Computed values

formula; symmetry; case; method; result
Ta3RuN4; P-3m1; on the lattice of Mo3RuN4; r2SCAN meta-GGA; ρ(300 K) 64 μΩ·cm
AsCl2Br; P1; -; M05; calculated Eg^dir 4.893 eV